{"compound": "free-standing La2O3 (0001) thin film of 4 cation layers (hexagonal, P-3m1)", "system": "hkl for a 3.9 × 3.9 × 6.1 Å cell, 2×2 in-plane cell, +3 NH3 per face per 53 Å²", "method": "r2SCAN+rVV10", "remark": "not checked against measurements; sensitive to the arrangement of H; the k-mesh can miss a band edge", "ionisation energy (mean of both faces) [eV]": 4.00}
{"compound": "vacuum-separated Hf0.5Zr0.5O2 (112) slab containing 8 cation planes and constructed from the tetragonal structure (space group P42/nmc)", "system": "1 NH-for-O substitution(s) per 37 Å² surface cell on each side, layer-by-layer Hf/Zr ordering, indices of the 3.6 × 3.6 × 5.2 Å bulk cell", "method": "r2SCAN+rVV10", "remark": "the same calculation in HSE06 missed its lab check; it may have no barrier to the lower form; sensitive to the arrangement of H; only metastable; the k-mesh can miss a band edge", "ionisation energy (from the bulk band edge, mean of both faces) [eV]": 6.59}
{"compound": "a free-standing (001) film of 6 cation layers cut from antipolar orthorhombic (Pbca) Hf0.5Zr0.5O2", "system": "indexed on a 10.0 × 5.2 × 5.1 Å cell, Hf and Zr in alternate planes, bare, doped with 1 Si for Hf per 53 Å² cell, dopants in the second cation layer", "method": "r2SCAN+rVV10", "remark": "not checked against measurements; the k-mesh can miss a band edge", "ionisation energy (face near the dopants) [eV]": 7.79, "ionisation energy (far face) [eV]": 6.79, "electron affinity (face near the dopants) [eV]": 4.08, "electron affinity (far face) [eV]": 3.09, "calculated band gap (counting any surface states) [eV]": 3.70}
{"compound": "free-standing ZrO2 slab (parent phase: non-polar orthorhombic Pbcn, orientation: (100), cation layers: 6)", "system": "planes indexed using lattice constants 5.0, 5.6, 5.2 Å, surface oxygen replaced by NH, 1 on each face of the 29 Å² cell", "method": "one-shot HSE06 on r2SCAN+rVV10 orbitals and geometries", "remark": "not checked against measurements; the Pbcn crystal isn't quite a minimum; it may have no barrier to the lower form; sensitive to the arrangement of H; only metastable; the k-mesh can miss a band edge", "ionisation energy (mean of both faces) [eV]": 6.53, "electron affinity (mean of both faces) [eV]": 1.92, "calculated band gap (counting any surface states) [eV]": 4.61}
{"compound": "free-standing (111) slab of polar orthorhombic (Pca21) ZrO2 with 6 cation layers", "system": "polar axis c, with 1 × (OH⁻ added on the positive face and H⁺ added on the negative face), doped with 1 Ge for Zr per 46 Å² cell, dopants in the middle layers", "method": "r2SCAN+rVV10", "remark": "not checked against measurements; sensitive to the arrangement of H; the k-mesh can miss a band edge", "ionisation energy (polarization's positive face) [eV]": 6.55, "ionisation energy (polarization's negative face) [eV]": 5.79, "electron affinity (polarization's positive face) [eV]": 2.75, "electron affinity (polarization's negative face) [eV]": 2.00, "calculated band gap (counting any surface states) [eV]": 3.79}
{"compound": "slab model of the antipolar orthorhombic Pbca ZrO2 (001) surface (free-standing, 6 cation layers)", "system": "10.1 × 5.3 × 5.1 Å indexing cell, bare, 1 Zr replaced by Si per 53 Å² cell, dopants in the second cation layer", "method": "one-shot HSE06 on r2SCAN+rVV10 orbitals and geometries", "remark": "not checked against measurements; the k-mesh can miss a band edge", "ionisation energy (face near the dopants) [eV]": 8.48, "ionisation energy (far face) [eV]": 7.50, "electron affinity (face near the dopants) [eV]": 3.64, "electron affinity (far face) [eV]": 2.66, "calculated band gap (counting any surface states) [eV]": 4.84}
{"compound": "a free-standing (001) film of 6 cation layers cut from polar orthorhombic (Pca21) Hf0.5Zr0.5O2", "system": "polar axis c, Hf and Zr in alternate planes, 1×2 cell, with 2 × (OH⁻ added on the positive face and H⁺ added on the negative face), doped with 2 Ga for Hf and 1 O vacancy per 53 Å² cell, dopants in the outermost cation layer at the polarization's negative face", "method": "one-shot HSE06 on r2SCAN+rVV10 orbitals and geometries", "remark": "not checked against measurements; includes a lasting rearrangement of the host; sensitive to the arrangement of H; the k-mesh can miss a band edge", "ionisation energy (polarization's positive face) [eV]": 7.41, "ionisation energy (polarization's negative face) [eV]": 6.43, "electron affinity (polarization's positive face) [eV]": 2.63, "electron affinity (polarization's negative face) [eV]": 1.65, "calculated band gap (counting any surface states) [eV]": 4.78}
{"compound": "free-standing (100) slab of polar orthorhombic (Pca21) ZrO2 with 6 cation layers", "system": "polar axis along c, 1×2 supercell, clean surfaces, 2 Lu substituting for Zr in the second cation layer, 1 O vacancy, both per 51 Å² supercell", "method": "one-shot HSE06 on r2SCAN+rVV10 orbitals and geometries", "remark": "not checked against measurements; the doped film is only metastable; the k-mesh can miss a band edge; 4f levels left out", "ionisation energy (face near the dopants) [eV]": 8.01, "ionisation energy (far face) [eV]": 8.35, "electron affinity (face near the dopants) [eV]": 3.01, "electron affinity (far face) [eV]": 3.34, "calculated band gap (counting any surface states) [eV]": 5.00}
{"compound": "unsupported 6-cation-layer Hf0.5Zr0.5O2 (-111) slab cleaved from the monoclinic P21/c phase", "system": "Hf and Zr in alternate planes, bare, doped with 1 Ta for Hf and 1 N for O per 44 Å² cell, dopants in the outermost cation layer", "method": "r2SCAN+rVV10", "remark": "not checked against measurements; the k-mesh can miss a band edge", "ionisation energy (face near the dopants) [eV]": 6.56, "ionisation energy (far face) [eV]": 6.84, "electron affinity (face near the dopants) [eV]": 2.74, "electron affinity (far face) [eV]": 3.02, "calculated band gap (counting any surface states) [eV]": 3.82}
{"compound": "free-standing (001) slab of polar orthorhombic (Pca21) ZrO2 with 6 cation layers", "system": "polar direction [001], 1×2 periodicity, 2 each of OH⁻/H⁺ adsorbed on the positive/negative surface, 2 Zr-site Sm and 1 V_O, all per 53 Å² cell, dopants in the film's center", "method": "r2SCAN+rVV10", "remark": "not checked against measurements; the doped film is only metastable; sensitive to the arrangement of H; the k-mesh can miss a band edge; 4f levels left out", "ionisation energy (polarization's positive face) [eV]": 6.53, "ionisation energy (polarization's negative face) [eV]": 7.03, "electron affinity (polarization's positive face) [eV]": 2.56, "electron affinity (polarization's negative face) [eV]": 3.06, "calculated band gap (counting any surface states) [eV]": 3.97}
{"compound": "slab model of the antipolar orthorhombic Pbca HfO2 (001) surface (free-standing, 6 cation layers)", "system": "10.0 × 5.2 × 5.0 Å cell setting, bare surfaces, 2 Hf replaced by Al in the 2nd cation layer and 1 O removed from the slab per 52 Å² cell", "method": "one-shot HSE06 on r2SCAN+rVV10 orbitals and geometries", "remark": "not checked against measurements; includes a move of the O vacancy to the surface; the k-mesh can miss a band edge", "ionisation energy (face near the dopants) [eV]": 8.37, "ionisation energy (far face) [eV]": 7.29, "electron affinity (face near the dopants) [eV]": 3.69, "electron affinity (far face) [eV]": 2.61, "calculated band gap (counting any surface states) [eV]": 4.67}
{"compound": "free-standing (001) slab of polar orthorhombic (Pca21) ZrO2 with 6 cation layers", "system": "polar direction [001], 1×2 periodicity, 2 each of OH⁻/H⁺ adsorbed on the positive/negative surface, 2 Zr-site Nd and 1 V_O, all per 53 Å² cell, dopants in the film's center", "method": "one-shot HSE06 on r2SCAN+rVV10 orbitals and geometries", "remark": "not checked against measurements; sensitive to the arrangement of H; the k-mesh can miss a band edge; 4f levels left out", "ionisation energy (polarization's positive face) [eV]": 7.25, "ionisation energy (polarization's negative face) [eV]": 7.78, "electron affinity (polarization's positive face) [eV]": 2.10, "electron affinity (polarization's negative face) [eV]": 2.62, "calculated band gap (counting any surface states) [eV]": 5.15}
{"compound": "free-standing (001) slab of polar orthorhombic (Pca21) HfO2 with 6 cation layers", "system": "polar c axis, 1×2 cell, 2 OH⁻ on the P+ face and 2 H⁺ on the P− face, 2 Lu_Hf + 1 V_O per 52 Å² cell, Lu in the outermost cation layer of the P− face", "method": "one-shot HSE06 on r2SCAN+rVV10 orbitals and geometries", "remark": "not checked against measurements; sensitive to the arrangement of H; the k-mesh can miss a band edge; 4f levels left out", "ionisation energy (polarization's negative face) [eV]": 7.34, "electron affinity (polarization's positive face) [eV]": 1.99, "electron affinity (polarization's negative face) [eV]": 1.85, "calculated band gap (counting any surface states) [eV]": 5.49}
{"compound": "free-standing rock-salt (Fm-3m) ZnO(100) slab with 8 cation layers", "system": "(2×2) cell, 4 H2O(ads)/36 Å² on each side", "method": "r2SCAN+rVV10", "remark": "not checked against measurements; sensitive to the arrangement of H; the k-mesh can miss a band edge", "ionisation energy (mean of both faces) [eV]": 5.67, "electron affinity (mean of both faces) [eV]": 3.94, "calculated band gap (counting any surface states) [eV]": 1.74}
{"compound": "unsupported 6-cation-layer ZrO2 (-111) slab cleaved from the monoclinic P21/c phase", "system": "2×1 supercell, non-passivated, 2 Al_Zr and 1 V_O in each 89 Å² cell, dopants placed in the outermost cation layer", "method": "r2SCAN+rVV10", "remark": "not checked against measurements; the k-mesh can miss a band edge", "ionisation energy (face near the dopants) [eV]": 6.47, "ionisation energy (far face) [eV]": 6.85, "electron affinity (face near the dopants) [eV]": 2.56, "electron affinity (far face) [eV]": 2.95, "calculated band gap (counting any surface states) [eV]": 3.90}
{"compound": "a free-standing (10-10) film of 6 cation layers cut from wurtzite (P63mc) ZnO", "system": "2×1 cell, bare, doped with 1 Ga for Zn and 1 N for O per 34 Å² cell, dopants in the middle layers", "method": "one-shot HSE06 on r2SCAN+rVV10 orbitals and geometries", "remark": "not checked against measurements; the k-mesh can miss a band edge", "ionisation energy (face with the higher vacuum level) [eV]": 7.01, "ionisation energy (face with the lower vacuum level) [eV]": 6.58, "electron affinity (face with the higher vacuum level) [eV]": 4.73, "electron affinity (face with the lower vacuum level) [eV]": 4.30, "calculated band gap (counting any surface states) [eV]": 2.28}